Simulation summary

- Al7 B1 N8 (Cm), Y atom occupying a B lattice site (YB), chemically ordered alloy: DFT-r2SCAN (remark: this charge state isn't settled) closest yttrium–nitrogen distance, charge state -2 2.16 Å, yttrium displacement from the lattice site in the -2 charge state 0.17 Å
- alpha-Si₃N₄ (P31c), Y atom occupying a Si lattice site (YSi), Wyckoff 6c, CN = 4 (N), d_avg = 1.74 Å: DFT-r2SCAN closest yttrium–nitrogen distance, charge state +2 2.20 Å, yttrium displacement from the lattice site in the +2 charge state 2.09 Å, closest yttrium–nitrogen distance, charge state 0 2.21 Å, yttrium displacement from the lattice site in the 0 charge state 2.01 Å, closest yttrium–nitrogen distance, charge state -1 2.09 Å, yttrium displacement from the lattice site in the -1 charge state 0.19 Å
- ScAl7N8 (Cm), Y on Al's site, an ordered alloy, on the 2a site with 4 N neighbours at a mean 1.91 Å: DD-RSH-CAM (remark: this charge state isn't settled) closest yttrium–nitrogen distance, charge state +1 2.15 Å, yttrium displacement from the lattice site in the +1 charge state 0.13 Å, closest yttrium–nitrogen distance, charge state 0 2.17 Å, yttrium displacement from the lattice site in the 0 charge state 0.06 Å, closest yttrium–nitrogen distance, charge state -1 2.17 Å, yttrium displacement from the lattice site in the -1 charge state 0.19 Å